Calculated properties

amorphous SiO2 with 4.1×10¹⁴ F atoms/cm², ligand transfer F* + AlCl(CH3)2 → Cl* + AlF(CH3)2, which hands Cl to a top Si atom (originally bonded to 3 O and 1 F), in-plane supercell area: 1.45 nm2 by RPBE//r2SCAN+rVV10 (remark: r2SCAN+rVV10 missed its lab check on barriers; a higher saddle may lie on the way; one patch of a glass that a learned potential made) → activation barrier (from the adsorbed state) 0.68 eV, transition-state energy (relative to the separated reactants) 0.81 eV, overall barrier (largest rise from any state to a later one, desorption included) 0.81 eV
Si(100)-(2×1), with one Cl on each dimer atom, reaction Cl* + SiHCl3 → H* + SiCl4, 1.18 nm² cell by HSE06-D3(BJ)//r2SCAN+rVV10 (remark: r2SCAN+rVV10 missed its lab check on barriers) → activation barrier (from the adsorbed state) 1.90 eV, transition-state energy (relative to the separated reactants) 1.57 eV
β-Si3N4(0001) with mixed OH/NH termination (6.0 and 6.0 groups per nm², respectively), reaction O-H* + Mo(cht)(CO)3 → O-Mo(CO)3(cht·H)* (Mo(cht)(CO)3 = tricarbonyl(cycloheptatriene)molybdenum), 1.50 nm² periodic slab model by optB88-vdW//r2SCAN+rVV10 (remark: r2SCAN+rVV10 missed its lab check on barriers; the slab has a lower form) → activation barrier (from the adsorbed state) 1.28 eV, transition-state energy (relative to the separated reactants) 0.37 eV
a-HfO2 (6.7 OH/nm²), reaction AsH3 → AsH2* + H* (with the H going to the surface's O), 1.19 nm² periodic slab model by optB88-vdW//r2SCAN+rVV10 (remark: r2SCAN+rVV10 missed its lab check on barriers; one patch of a glass that a learned potential made; other bonds change too) → activation barrier (from the adsorbed state) 0.88 eV, transition-state energy (relative to the separated reactants) 0.35 eV